Computed values

[PBEsol on rescaled r2SCAN geometries] added chlorine atom in amorphous WSi2, in one cell, at the most stable site, with nearby atoms W 2.40, W 2.47, Si 2.81 Å away, without zero-point energy (remark: not checked against measurements; the glass itself settled at a site, which makes this unsure; a site's energy may be too low, if the glass itself settled; a most stable site has a host atom moved to another place, and a lower one may have been missed; a learned potential made the glass): solution energy per atom at the energetically most favourable site, relative to Cl2(g) = 0.91 eV
[r2SCAN] added fluorine atom in amorphous Ta4N5, one cell, most stable site, distances to neighboring Ta atoms 2.08, 2.27 and 2.30 Å, without ZPE correction (remark: not checked against measurements; a most stable site has a host atom moved to another place, and a lower one may have been missed; a learned potential made the glass): solution energy per atom at the energetically most favourable site, relative to F2(g) = -4.25 eV
[r2SCAN] an extra N atom in amorphous WSi2, in one cell, at the most stable site, with nearby atoms Si 1.87, Si 1.87, Si 1.92, W 2.16, W 2.17 Å away, without zero-point energy (remark: not checked against measurements; a learned potential made the glass): solution energy per atom at the energetically most favourable site, relative to N2(g) = -0.92 eV
[r2SCAN] added fluorine atom in amorphous Ta36Si14N50, in one cell, at the most stable site, with nearby atoms Ta 2.05, Ta 2.19, N 2.42 Å away, without zero-point energy (remark: not checked against measurements; a learned potential made the glass): solution energy per atom at the energetically most favourable site, relative to F2(g) = -4.17 eV
[RPBE on rescaled r2SCAN geometries] an extra O atom in amorphous TaC, mean over cells, without zero-point energy (remark: not checked against measurements; the glass itself settled at a site, which makes this unsure; a most stable site has a host atom moved to another place, and a lower one may have been missed; a learned potential made the glass): solution energy per atom at the most stable site relative to triplet O2 gas = -3.18 eV
[RPBE on rescaled r2SCAN geometries] added hydrogen atom in amorphous Ir45Ta55, 1 cell, minimum-energy site, neighbor distances d(Ta) = 1.90, 1.96, 2.09, 2.11 Å, excl. ZPE (remark: the same calculation in r2SCAN missed its lab check on diffusion barriers; a learned potential made the glass): solution energy per atom at the energetically most favourable site, relative to H2(g) = -0.20 eV
[r2SCAN] added fluorine atom in amorphous TiN, averaged over structural models, ZPE neglected (remark: not checked against measurements; a cell of the glass isn't fully settled; a most stable site has a host atom moved to another place, and a lower one may have been missed; a learned potential made the glass): solution energy per atom at the energetically most favourable site, relative to F2(g) = -4.60 eV
[RPBE on rescaled r2SCAN geometries] added oxygen atom in amorphous W4N, 1 cell, minimum-energy site, neighbor distances d(W) = 2.01, 2.02, 2.07, 2.10 Å, excl. ZPE (remark: not checked against measurements; a learned potential made the glass): solution energy per atom at the most stable site relative to triplet O2 gas = -1.88 eV